With r2SCAN meta-GGA, we obtain for rhombohedral Al7 Ca1 Cu2 Y2 (space group R-3m, rhombohedral) a spectral width of the indefinite-permittivity range of 0.00 eV and a ⟨ε2^inter⟩ (800–2500 nm) of 31.